formula	case	method	remark	result
surface reaction Al(C$_{2}$H$_{5}$)(acac)(ads) → Al(C$_{2}$H$_{5}$)(ads) + acac(ads) on Al/Ni-terminated NiAl(110)	acac: acetylacetonate	optB88-vdW//rev-vdW-DF2	the same calculation in rev-vdW-DF2 missed its lab check	activation energy (E$_{a}$) relative to the adsorbed reactant state 1.11 eV
SiH$_{2}$I* -> SiH$_{2}$* + I* on IrSi(011) with Si termination, in the b < a < c setting	-	rev-vdW-DF2	this method missed its lab check	activation energy (E$_{a}$) relative to the adsorbed reactant state 0.11 eV
Ti(NH)I3* fragmentation step giving TiI3* + NH* on a TiN(100) slab with an N/Ti mixed termination	-	r²SCAN+rVV10//rev-vdW-DF2	the same calculation in rev-vdW-DF2 missed its lab check	activation energy (E$_{a}$) relative to the adsorbed reactant state 2.77 eV
surface decomposition of CH$_{3}$F* to CH$_{3}$* + F* on the Al termination of θ-CuAl$_{2}$(001)	-	r²SCAN+rVV10//rev-vdW-DF2	the same calculation in rev-vdW-DF2 missed its lab check; a structure isn't fully relaxed	activation energy (E$_{a}$) relative to the adsorbed reactant state 0.42 eV; TS energy vs. gas-phase reactant 0.13 eV
the reaction SiClF* → SiF* + Cl* on Si-terminated NiSi2(111)	-	r²SCAN+rVV10//rev-vdW-DF2	the same calculation in rev-vdW-DF2 missed its lab check	activation energy (E$_{a}$) relative to the adsorbed reactant state 0.29 eV
dissociation step *Mo(C$_{6}$H$_{6}$)(CO) → *Mo(C$_{6}$H$_{6}$) + *CO on O/Mo(110) with 8.0 O atoms per nm² already on the surface	1.12 nm² surface supercell	rev-vdW-DF2	this method missed its lab check on clean surfaces' barriers; the layer rearranges into a higher form than its reference, and a lower one may exist; the barrier may be too high, as the path starts above the reactants' lowest state	activation energy (E$_{a}$) relative to the adsorbed reactant state 1.09 eV
MoO(NH)Cl$_{3}$(ad) → MoO(NH)Cl$_{2}$(ad) + Cl(ad) on β-Mo$_{2}$N(001) (Mo/N-terminated)	-	RPBE//rev-vdW-DF2	-	activation energy (E$_{a}$) relative to the adsorbed reactant state 0.06 eV
H-transfer step from adsorbed CH$_{3}$CH$_{2}$CH$_{2}$CH$_{3}$ to the Co(0001) surface, CH$_{3}$CH$_{2}$CH$_{2}$CH$_{3}$* → CH$_{3}$CH$_{2}$CH$_{2}$CH$_{2}$* + H*	-	r²SCAN+rVV10//rev-vdW-DF2	the same calculation in rev-vdW-DF2 missed its lab check	activation energy (E$_{a}$) relative to the adsorbed reactant state 0.94 eV; TS energy vs. gas-phase reactant 0.39 eV
NH$_{2}$(a) → NH(a) + H(a) on the Al-terminated (110) face of Al$_{3}$Ti	-	RPBE//rev-vdW-DF2	-	activation energy (E$_{a}$) relative to the adsorbed reactant state 1.09 eV
the reaction Ru(CH3CH(CH2)CH3)Cl3* → RuCl3* + CH3CH(CH2)CH3* on Al-terminated RuAl(100)	-	optB88-vdW//rev-vdW-DF2	the same calculation in rev-vdW-DF2 missed its lab check	activation energy (E$_{a}$) relative to the adsorbed reactant state 1.10 eV
the reaction SiH2Br2* → SiHBr2* + H* on Si/Ti-terminated C54-TiSi2(131) (axes a < b < c)	-	optB88-vdW//rev-vdW-DF2	the same calculation in rev-vdW-DF2 missed its lab check; an adsorbate has partly split; the barrier may be too low, as DFT didn't follow the whole path; it probably has a faster way to split	activation energy (E$_{a}$) relative to the adsorbed reactant state 0.41 eV
H-transfer step from adsorbed CHCHCHCCHCO to the Ir(111) surface, CHCHCHCCHCO* → CCHCHCCHCO* + H*	-	r²SCAN+rVV10//rev-vdW-DF2	the same calculation in rev-vdW-DF2 missed its lab check	activation energy (E$_{a}$) relative to the adsorbed reactant state 0.63 eV
SiHI$_{3}$(a) → SiHI$_{2}$(a) + I(a) on CoSi(100)-Co/Si	-	optB88-vdW//rev-vdW-DF2	the same calculation in rev-vdW-DF2 missed its lab check; an adsorbate has partly split; the barrier may be too low, as DFT didn't follow the whole path; it probably has a faster way to split	activation energy (E$_{a}$) relative to the adsorbed reactant state 0.25 eV
H-transfer step from adsorbed NH$_{2}$ to the Pt(111) surface, NH$_{2}$* → NH* + H*	-	r²SCAN+rVV10//rev-vdW-DF2	the same calculation in rev-vdW-DF2 missed its lab check	activation energy (E$_{a}$) relative to the adsorbed reactant state 1.11 eV
H-transfer step from adsorbed CH$_{3}$C(CH$_{2}$)OH to the Rh(111) surface, CH$_{3}$C(CH$_{2}$)OH* → CH$_{3}$C(CH)OH* + H*	-	r²SCAN+rVV10//rev-vdW-DF2	the same calculation in rev-vdW-DF2 missed its lab check; the slab's lower magnetic state isn't used	activation energy (E$_{a}$) relative to the adsorbed reactant state 0.32 eV; TS energy vs. gas-phase reactant -1.33 eV
elementary step cyclo[CH(SiCl)CHCHCHCH]_ads → Cp_ads + SiCl_ads at the silicon-terminated Mo$_{3}$Si(110) surface	-	RPBE//rev-vdW-DF2	the barrier may be far too high, as the path may not begin at the reactant's lowest pose	activation energy (E$_{a}$) relative to the adsorbed reactant state 0.47 eV
CH$_{3}$CH$_{2}$CH$_{2}$CH(a) → CH$_{3}$CH$_{2}$CH$_{2}$C(a) + H(a) on RhAl(110)-Al/Rh	-	RPBE//rev-vdW-DF2	-	activation energy (E$_{a}$) relative to the adsorbed reactant state 0.62 eV
dissociation of an adsorbed C6 chain into CCCCC* and C* on the Si-terminated CoSi$_{2}$(111) surface	chain-C6: a chain of bare carbon atoms	rev-vdW-DF2	this method missed its lab check; the surface itself rearranges	activation energy (E$_{a}$) relative to the adsorbed reactant state 1.29 eV
the reaction Al(CH3CH(CH3)O)(CH3)* → Al(CH3CH(CH3)O)* + CH3* on Al-terminated γ-TiAl(110)	-	r²SCAN+rVV10//rev-vdW-DF2	the same calculation in rev-vdW-DF2 missed its lab check; the slab's lower magnetic state isn't used; the top lies below the separated reactants or products	activation energy (E$_{a}$) relative to the adsorbed reactant state 0.97 eV
SiHF$_{2}$* -> SiHF* + F* on PtSi(011) with Si termination, in the b < a < c setting	-	rev-vdW-DF2	this method missed its lab check	activation energy (E$_{a}$) relative to the adsorbed reactant state 0.57 eV
the reaction Ru(C6H6)(chd)* → Ru(cyclo[CH2CHCHCHCHCH])(C6H6)* + H* on Ru(0001) precovered with 1.3 chd per nm²	1.59 nm² cell, chd: 1,3-cyclohexadiene	rev-vdW-DF2	this method missed its lab check on clean surfaces' barriers; the search may have missed a lower arrangement of the layer	activation energy (E$_{a}$) relative to the adsorbed reactant state 0.97 eV; TS energy shift, covered minus clean surface, gas-referenced 0.25 eV
CH$_{3}$CHCH$_{2}$(a) → CH$_{3}$CHCH(a) + H(a) on HfN(100)-Hf/N	-	optB88-vdW//rev-vdW-DF2	the same calculation in rev-vdW-DF2 missed its lab check; the program warned about an electronic state	activation energy (E$_{a}$) relative to the adsorbed reactant state 0.99 eV; TS energy vs. gas-phase reactant -0.13 eV
the reaction CH3C* → CH2C* + H* on Al/Co-terminated CoAl(110)	-	RPBE//rev-vdW-DF2	-	activation energy (E$_{a}$) relative to the adsorbed reactant state 0.83 eV
reaction cyclo[CCHCHCHCHCH]* → cyclo[CCCHCHCHCH]* + H* on Mo/Si-terminated tetragonal MoSi2(110)	-	r²SCAN+rVV10//rev-vdW-DF2	the same calculation in rev-vdW-DF2 missed its lab check	activation energy (E$_{a}$) relative to the adsorbed reactant state 0.36 eV